DFT results

| Compound | System | Functional | Remark | Solute segregation energy, referenced to a substitutional site in bulk NiSi (negative values favour segregation) [eV] |
|---|---|---|---|---|
| substitutional Ag on Ni sites at the (110) twin boundary of MnP-type NiSi | solute at the Ni site with the most free volume, 1 atom per 0.68 nm² | r²SCAN | not checked against measurements | -0.40 |